Compound; Space group; Case; Functional; Remark; Result
C₄H₁₄F₂CoN₂O₆; P2₁/c, No. 14; -; DFT (r2SCAN); -; net magnetic moment μ 0.10 μB/atom
SrCo₃O₄ (strontium cobalt oxide); P4/mmm, No. 123; -; DFT (r2SCAN); -; theoretical electronic band gap 0.00 eV
Rb₂MgIBr₃; Immm, No. 71; under 3 GPa; GW (G0W0 from HSE06); -; theoretical electronic band gap 6.22 eV
intermetallic Co₄AgCu; Amm2, No. 38; -; PET-OMat-S (machine-learned potential); -; E_form 0.25 eV atom⁻¹
intermetallic Zr₈NiPdGa₂; P422, No. 89; -; v2-sregTM; -; density of states N(E) averaged over approximately EF ± 0.4 eV 1.194 states/eV per atom
Sr₂AuO₂I; R3̄m, No. 166; -; MGGAC; -; theoretical min. direct gap 2.849 eV
C₁₀H₄F₃NO₂S; P2₁/c, No. 14; under 6 GPa; DFT (LDA); doubtful; directional harmonic mean hole mass ⟨1/mh*⟩⁻¹ 4.328 m₀
HfMoWN₃ (hafnium molybdenum tungsten nitride); Imm2, No. 44; under 7.5 GPa; PBEsol+DMFT; -; "maximum dynamically screened moment of a d shell in the paramagnetic state 0.157 Bohr magnetons; largest instantaneous d-shell magnetic moment 1.672 Bohr magnetons; quasiparticle mass renormalisation 1.086"